Computed values

Compound, Space group, Case, Functional, Result
tetragonal ScMgCd14, "P4/mmm, No. 123", -, r²SCAN, formation energy per atom -0.06 eV atom⁻¹
wolframite-type MnMoO4, P2/c, (010) surface, the study of adsorption in HSE06+D4 (starting from r2SCAN's structures), energy change on hydrogen adsorption using the HSE06 hybrid functional with Grimme's D4 dispersion -0.26 eV